- Ba₄EuO₁₂Pd₃ in C2/m, No. 12: DFT-r2SCAN mean Bader charge on barium atoms 1.62 e, mean Bader charge on europium atoms 2.08 e, mean Bader charge on palladium atoms 1.46 e, mean Bader charge on oxygen atoms -1.08 e
- LiRh2Zn3 in Cmmm: DFT-r2SCAN mean Bader charge on lithium atoms 0.85 e, mean Bader charge on rhodium atoms -0.71 e, mean Bader charge on zinc atoms 0.19 e
- LiMn3(HSeO3)6(SeO3)2 in R-3: r2SCAN+U mean Bader charge on lithium atoms 0.92 e, mean Bader charge on manganese atoms 1.90 e, mean Bader charge on hydrogen atoms 0.64 e, mean Bader charge on selenium atoms 2.10 e, mean Bader charge on oxygen atoms -1.14 e
- Ti4Ni3Pd in R-3m: DFT-r2SCAN mean Bader charge on titanium atoms 1.31 e, mean Bader charge on nickel atoms -1.27 e, mean Bader charge on palladium atoms -1.44 e
- Zr12IrIn3 in P4/mmm: DFT-r2SCAN mean Bader charge on zirconium atoms 0.59 e, mean Bader charge on iridium atoms -2.71 e, mean Bader charge on indium atoms -1.48 e
- Ac₂H₈Sr in Immm, No. 71: DFT-r2SCAN mean Bader charge on strontium atoms 1.52 e, mean Bader charge on actinium atoms 2.00 e, mean Bader charge on hydrogen atoms -0.69 e
- Pu₂Se₃ in Pnma, No. 62: r2SCAN+rVV10 mean Bader charge on plutonium atoms 1.71 e, mean Bader charge on selenium atoms -1.14 e
- Ca₃MoO₆ in P2₁/c, No. 14: DFT-r2SCAN mean Bader charge on calcium atoms 1.59 e, mean Bader charge on molybdenum atoms 2.89 e, mean Bader charge on oxygen atoms -1.28 e
- CsK3Cu2P2 in Pm: r2SCAN+rVV10 mean Bader charge on cesium atoms 0.65 e, mean Bader charge on potassium atoms 0.75 e, mean Bader charge on copper atoms -0.09 e, mean Bader charge on phosphorus atoms -1.36 e
- Sr2NiWO6 in I4/m: r2SCAN+U mean Bader charge on strontium atoms 1.64 e, mean Bader charge on nickel atoms 1.38 e, mean Bader charge on tungsten atoms 3.16 e, mean Bader charge on oxygen atoms -1.31 e
- Al₄Ni₃Pt₂ in C2/m, No. 12: DFT-r2SCAN mean Bader charge on nickel atoms -0.76 e, mean Bader charge on platinum atoms -2.77 e, mean Bader charge on aluminum atoms 1.96 e
- GaGe₃Ni₂ in C222₁, No. 20: DFT-r2SCAN mean Bader charge on nickel atoms -0.35 e, mean Bader charge on gallium atoms 0.46 e, mean Bader charge on germanium atoms 0.08 e
- AgAuScZn in F4̄3m, No. 216: DFT-r2SCAN mean Bader charge on scandium atoms 1.63 e, mean Bader charge on silver atoms -0.57 e, mean Bader charge on gold atoms -1.28 e, mean Bader charge on zinc atoms 0.21 e
- Li₂NaSb in Fm3̄m, No. 225: DFT-r2SCAN mean Bader charge on sodium atoms 0.79 e, mean Bader charge on lithium atoms 0.86 e, mean Bader charge on antimony atoms -2.51 e
- Cl₆KMoTl in P3̄1c, No. 163: r2SCAN+U+rVV10 mean Bader charge on potassium atoms 0.87 e, mean Bader charge on thallium atoms 0.79 e, mean Bader charge on molybdenum atoms 2.02 e, mean Bader charge on chlorine atoms -0.61 e
- CoHf₂ in Pnma, No. 62: DFT-r2SCAN mean Bader charge on hafnium atoms 1.13 e, mean Bader charge on cobalt atoms -2.25 e
- CuPd₈Sr₃ in R3m, No. 160: DFT-r2SCAN mean Bader charge on strontium atoms 1.35 e, mean Bader charge on palladium atoms -0.52 e, mean Bader charge on copper atoms 0.09 e
- Ba₂F₁₈Zn₇ in P1̄, No. 2: DFT-r2SCAN mean Bader charge on barium atoms 1.77 e, mean Bader charge on zinc atoms 1.51 e, mean Bader charge on fluorine atoms -0.78 e
- Ni₄Ti₃ in R3̄, No. 148: DFT-r2SCAN mean Bader charge on titanium atoms 1.41 e, mean Bader charge on nickel atoms -1.06 e
- Al₄Ca₂Ga₃Pd in P4̄m2, No. 115: DFT-r2SCAN mean Bader charge on calcium atoms 1.38 e, mean Bader charge on palladium atoms -1.86 e, mean Bader charge on gallium atoms -1.86 e, mean Bader charge on aluminum atoms 1.17 e
- Cu₆Mg₆Sr in Immm, No. 71: DFT-r2SCAN mean Bader charge on strontium atoms 1.20 e, mean Bader charge on magnesium atoms 1.34 e, mean Bader charge on copper atoms -1.54 e
- Bi₂NPSr₆ in P2₁/c, No. 14: r2SCAN+rVV10 mean Bader charge on strontium atoms 1.37 e, mean Bader charge on bismuth atoms -2.03 e, mean Bader charge on phosphorus atoms -2.09 e, mean Bader charge on nitrogen atoms -2.06 e
- BiCrO₃ in R3c, No. 161: r2SCAN+U mean Bader charge on bismuth atoms 1.95 e, mean Bader charge on chromium atoms 1.87 e, mean Bader charge on oxygen atoms -1.27 e
- PRhS₄ in P1̄, No. 2: r2SCAN+rVV10 mean Bader charge on rhodium atoms 0.61 e, mean Bader charge on phosphorus atoms 1.60 e, mean Bader charge on sulfur atoms -0.55 e